Simulation summary

Calculations on a (11$\bar{2}$0)-oriented surface of CoNiAl$_{6}$ intermetallic (R3m) (6.9 Å slab) with r2SCAN+rVV10 (remark: doubtful: it includes the strain energy of another functional's geometry) yield a specific surface energy of 1.41 J/m². Calculations on Mg7HgS2Te6 (Pm) with LDA (remark: doubtful: it includes the strain energy of another functional's geometry) yield a mixing enthalpy with respect to R3m Mg$_{4}$STe$_{3}$ and R3m Hg$_{4}$STe$_{3}$ of -8.955 meV per atom. Calculations on Sc substituting for Ca (site 3 of 3) in CaGeO3 wollastonite (P-1) (1 in 6) with HSE06 yield a calculated largest energy gap near the Fermi level of 4.915 eV and a calculated ε(lowest unoccupied) − ε(highest occupied) of 0.000 eV. Calculations on the (100) surface of MgZnS2 (Pmn21) (11.7 Å film) with r²SCAN yield a calculated band gap E$_{g}$ of 3.54 eV. Calculations on TaW5As6 (Amm2) with PET-OMAD-S (machine-learned potential) yield an average volume per atom of 15.8 Å³/atom. Calculations on As$_{2}$Te$_{3}$ (P$\bar{1}$) with TASK yield a calculated largest energy gap near the Fermi level of 0.379 eV and a calculated ε(lowest unoccupied) − ε(highest occupied) of 0.379 eV. Experiment gives As2Te3 (amorphous) an optical gap of 0.83 eV (298 K, from (αħω)^1/2 extrapolation). With PBEsol, we obtain for Lu$_{2}$S$_{2}$Te (Immm) (remark: doubtful: it relaxed to a cell whose proportions differ from the given one's by over 8%) a bulk modulus B of 51 GPa. Calculations on Na$_{2}$Ge$_{2}$BiSbTe$_{6}$ (Cm) with HSE06 yield a calculated band gap E$_{g}$ of 1.21 eV.